formula  space group  case  functional  result
orthorhombic TaAu5  Amm2, #38  -  r2SCAN+rVV10  electronic density of states near the Fermi level (within about 0.4 eV) 0.485 states/eV per atom
tetragonal CaNi4Sn2  I4/mcm, #140  (101) surface, slab thickness = 5.4 Å  HSE06  electronic density of states near the Fermi level (within about 0.2 eV) 0.366 states/eV per atom